Computed values

## non-crystalline Ga-Zn oxide of metal composition Ga:Zn = 1:1, O atom (bonded to 2 Ga and 1 Zn; 3.17 Å from the defect) at interstitial H (charge -1; as a hydroxyl; nearest metals Zn at 2.3 Å, Zn at 2.5 Å, Zn at 2.6 Å, Zn at 2.6 Å and Ga at 2.8 Å)
r²SCAN results
remark: not checked against measurements; a learned potential made the glass; metals trap two of the electrons; without the cell's charged background, about 0.2 eV higher per unit of positive charge; with the core hole its sign may differ
initial-state O 1s binding-energy shift (relative to its element's mean in the defect-free film): 0.20 eV
initial-state O 1s binding-energy shift (relative to the same atom without the defect): -0.19 eV

## a-In–Ga–Zn–O with cation ratio In:Ga:Zn = 3:2:1, O atom (bonded to 2 In, 1 Ga and 1 Zn; 3.53 Å from the defect) at an O vacancy with one H 6.8 Å away (charge +1; as H on metal; the missing O was bonded to 2 In, 1 Ga and 1 Zn; the metals nearest to the vacant site are Zn at 1.9 Å, In at 1.9 Å, Ga at 2.3 Å, In at 2.5 Å and In at 3.4 Å)
r²SCAN results
remark: not checked against measurements; a learned potential made the glass; includes a lasting rearrangement of the glass; without the cell's charged background, about 0.2 eV higher per unit of positive charge; with the core hole its sign may differ
initial-state O 1s binding-energy shift (relative to its element's mean in the defect-free film): -0.54 eV
initial-state O 1s binding-energy shift (relative to the same atom without the defect): -0.52 eV

## amorphous Ga-Zn oxide (Ga:Zn = 1:5), O atom (bonded to 1 Ga and 2 Zn; to 1 Ga and 3 Zn without the defect; 2.84 Å from the defect) at an O vacancy (charge 0; the missing O was bonded to 1 Ga and 3 Zn; nearest metals Zn at 1.6 Å, Ga at 1.6 Å, Zn at 2.4 Å, Zn at 2.4 Å and Ga at 3.2 Å)
r²SCAN results
remark: not checked against measurements; a learned potential made the glass; with the core hole its sign may differ
initial-state O 1s binding-energy shift (relative to its element's mean in the defect-free film): 0.07 eV
initial-state O 1s binding-energy shift (relative to the same atom without the defect): -0.10 eV

## a-In–Ga–Zn–O with cation ratio In:Ga:Zn = 1:4:1, O atom (bonded to 2 In and 2 Ga; to 1 In and 2 Ga without the defect; 2.62 Å from the defect) at an O vacancy with one H 2.6 Å away (charge -1; as H on metal; the missing O was bonded to 1 In and 2 Ga; the metals nearest to the vacant site are Ga at 1.4 Å, In at 1.9 Å, Ga at 2.1 Å, Zn at 3.1 Å and Ga at 3.4 Å)
r²SCAN results
remark: not checked against measurements; a learned potential made the glass; metals trap two of the electrons, and in HSE06 such forms are almost never as stable as charge +1; without the cell's charged background, about 0.2 eV higher per unit of positive charge; with the core hole its sign may differ
initial-state O 1s binding-energy shift (relative to its element's mean in the defect-free film): -0.44 eV
initial-state O 1s binding-energy shift (relative to the same atom without the defect): -0.22 eV

## a-In–Ga–Zn–O with cation ratio In:Ga:Zn = 4:1:1, O atom (bonded to 1 In and 2 Ga; 2.86 Å from the defect) at an O vacancy (charge +2; the missing O was bonded to 2 In and 1 Ga; nearest metals In at 2.5 Å, Ga at 2.6 Å, In at 2.6 Å, In at 3.2 Å and In at 3.5 Å)
r²SCAN results
remark: not checked against measurements; a learned potential made the glass; without the cell's charged background, about 0.2 eV higher per unit of positive charge; with the core hole its sign may differ
initial-state O 1s binding-energy shift (relative to its element's mean in the defect-free film): 0.51 eV
initial-state O 1s binding-energy shift (relative to the same atom without the defect): 0.43 eV

## a-In–Ga–Zn–O with cation ratio In:Ga:Zn = 5:1:3, O atom (bonded to 2 In and 2 Zn; 3.32 Å from the defect) at an O vacancy holding one H (charge +1; as H on metal; the missing O was bonded to 3 In and 1 Zn; nearest metals Zn at 1.9 Å, In at 2.1 Å, In at 2.2 Å, In at 2.8 Å and Zn at 3.0 Å)
r²SCAN results
remark: not checked against measurements; a learned potential made the glass; without the cell's charged background, about 0.2 eV higher per unit of positive charge; with the core hole its sign may differ
initial-state O 1s binding-energy shift (relative to its element's mean in the defect-free film): 0.24 eV
initial-state O 1s binding-energy shift (relative to the same atom without the defect): 0.11 eV

## amorphous In-Ga-Zn oxide (In:Ga:Zn = 1:2:1), O atom (neighbours Ga at 1.86 Å (which has 4 O), Zn at 2.08 Å (4 O), In at 2.15 Å (6 O), In at 2.42 Å (6 O); 2.62 Å from the defect) at an O vacancy holding one H (charge +1; as H on metal; the missing O was bonded to 1 In and 2 Ga; nearest metals Ga at 1.8 Å, In at 2.3 Å, Zn at 2.8 Å, Zn at 2.8 Å and Zn at 3.1 Å)
r²SCAN results
remark: not checked against measurements; a learned potential made the glass; without the cell's charged background, about 0.2 eV higher per unit of positive charge; with the core hole its sign may differ
initial-state O 1s binding-energy shift (relative to its element's mean in the defect-free film): 0.19 eV
initial-state O 1s binding-energy shift (relative to the same atom without the defect): 0.27 eV

## non-crystalline In-Zn oxide of metal composition In:Zn = 5:1, O atom (bonded to 3 In; 2.99 Å from the defect) at interstitial H (charge -1; as H on metal; nearest metals In at 1.8 Å, In at 2.3 Å, In at 2.4 Å, In at 3.6 Å and In at 3.7 Å)
r²SCAN results
remark: not checked against measurements; a learned potential made the glass; usually not the lowest form at this charge; includes a lasting rearrangement of the glass; without the cell's charged background, about 0.2 eV higher per unit of positive charge; with the core hole its sign may differ
initial-state O 1s binding-energy shift (relative to its element's mean in the defect-free film): 0.03 eV
initial-state O 1s binding-energy shift (relative to the same atom without the defect): 0.14 eV